First-principles data

ε-titanium hydride (space group I4/mmm) | rSCAN | density of states N(E) averaged over approximately E_F ± 0.2 eV 0.333 states/eV per atom | mean Fermi velocity ⟨v_F⟩ 2.748 10⁵ m/s
Heusler LiIrGa2 | DFT (PBEsol) | density of states N(E) averaged over approximately E_F ± 0.2 eV 0.387 states/eV per atom | mean Fermi velocity ⟨v_F⟩ 8.157 10⁵ m/s | Voigt–Reuss–Hill shear modulus 43.44 GPa | Young's modulus (Voigt–Reuss–Hill average) 118.1 GPa | elastic stiffness constant C11 158.3 GPa | elastic stiffness constant C12 130.7 GPa